r2SCAN+rVV10 gives the 7-cation-layer CeO2(100) slab (fluorite, Fm-3m) in vacuum (without adsorbed species) (remark: not checked against measurements) a surface stress fxx (x along the 5.43 Å cell edge, tensile > 0) of 1.48 N/m, a tension-positive surface stress at right angles to the cell's 5.43 Å side of 1.48 N/m and an absolute shear surface stress along the 5.43 Å lattice vector of 0.00 N/m.